formula & symmetry & system & functional & remark & result & experimental value \\
\hline
InOsBa$_2$O$_6$ & #225 & - & HSEsol & not the ground state & theoretical widest gap near the Fermi level 2.137 eV; theoretical gap between filled and empty levels 2.137 eV; largest spin moment on one atom 1.660 μB & - \\
AlGa$_7$SiAs$_7$ & #1 & far configuration & r²SCAN & - & shortest distance between the two Si atoms 5.669 Å & - \\
IrTaSi(110) & #62 & film 6.5 angstroms in thickness & LDA & - & density of states within about 0.2 eV of the Fermi level 0.648 states/eV per atom & - \\
GaZn$_2$LiSe$_4$ & #121 & $\mathrm{Al_{Ga}}$, sublattice concentration 1/4 & r²SCAN & - & lattice constant a 5.737 Å; lattice constant c 11.13 Å; mean distance from the doped site to its 4 nearest neighbours 2.395 Å; change in volume per atom -0.089 % & - \\
Ba2Rh & P42/mnm & - & r²SCAN & - & density of states within about 0.2 eV of the Fermi level 1.024 states/eV per atom & - \\
PtCuAl & F-43m & (110) surface, 10.2 Å film & r²SCAN & - & work function 4.5 eV & - \\
Co4PtNi3 & Pmma & neutral Co vacancy (site 2 of 2), 32-atom cell & r²SCAN & - & density of states within about 0.4 eV of the Fermi level 0.819 states/eV per atom; spin polarisation near the Fermi level -66.77 %; net spin moment of the cell 39.29 μB; largest spin moment on one atom 2.111 μB & - \\
Sn$_4$S$_5$SeTe$_2$ & #6 & $\mathrm{Cl_{S}}$ (site 5 of 5), sublattice concentration 1/10 & r2SCAN+SOC & doubtful: it includes the strain energy of another functional's geometry & substitution energy -0.5 eV & - \\
Y4AsPSe2 & P2/m & Te substituting for P, 1 in 4 & r2SCAN+SOC & - & density of states within about 0.4 eV of the Fermi level 0.329 states/eV per atom & - \\
BiSnAu$_2$ & #187 & $\mathrm{Si_{Bi}}$, sublattice concentration 1/8 & r2SCAN+SOC & doubtful: it includes the strain energy of another functional's geometry & substitution energy 0.2 eV & - \\
MoTa$_4$SSe$_9$ & #8 & $\mathrm{Sb_{Se}}$ (site 9 of 9), sublattice concentration 1/27 & r²SCAN & doubtful: it includes the strain energy of another functional's geometry & substitution energy 2.0 eV & - \\
Ga$_3$Ru$_2$Ca(110) & #63 & film 6.0 angstroms in thickness & LDA & - & work function 3.7 eV & - \\
Ga$_4$InPAs$_4$(010) & #44 & film 8.1 angstroms in thickness & PBEsol+D3 & - & electron affinity 3.9 eV & - \\
KTaO3 & Pm-3m & S substituting for O, 8.33% S & DD-r2SCANH & - & theoretical widest gap near the Fermi level 3.768 eV; theoretical gap between filled and empty levels 3.768 eV & undoped KTaO3 (cubic perovskite, Pm-3m): band gap = 3.57 eV (electroreflectance) \\
In$_4$Ni$_4$Co$_4$Zr$_3$Hf & #215 & - & HSE12s & - & theoretical band gap 0.0 eV & - \\
VCaB$_4$(11-20) & #191 & film 4.5 angstroms in thickness & r²SCAN & - & work function 3.6 eV & - \\
YLuO3 & Cm & Zr substituting for Lu (site 2 of 3), 1 in 6 & PBEsol & - & substitution energy 1.9 eV & - \\
Ti$_2$PBi & #194 & $\mathrm{S_{P}}$, sublattice concentration 1/8 & PBEsol & - & density of states within about 0.4 eV of the Fermi level 0.501 states/eV per atom & - \\
PdRuLa$_2$(110) & #225 & film 5.0 angstroms in thickness & r2SCAN+SOC & doubtful: it includes the strain energy of another functional's geometry & surface energy 0.7 J/m² & - \\
ScGe$_2$TaO$_8$ & #119 & - & vdW-DF2 & - & electron effective mass 0.48 electron masses & - \\
Ag$_2$Pd$_5$Zr(100) & #139 & film 4.0 angstroms in thickness & HSE06 & doubtful & density of states within about 0.2 eV of the Fermi level 0.247 states/eV per atom & - \\
Al11InSb12 & Cm & - & PET-OMAD-S (machine-learned potential) & doubtful: it relaxed to a cell whose proportions differ from the given one's by over 8% & transverse speed of sound in a polycrystal 2.030 km/s; elastic Debye temperature 237.9 K & - \\
InBP$_2$ & #156 & $\mathrm{Ga_{In}}$ (site 1 of 2), sublattice concentration 1/8 & PET-OMat-S (machine-learned potential) & - & substitution energy -1.1 eV & - \\
La$_2$Ca$_4$As$_3$O$_2$(101) & #139 & film 13.3 angstroms in thickness & LDA & - & density of states within about 0.2 eV of the Fermi level 0.354 states/eV per atom & - \\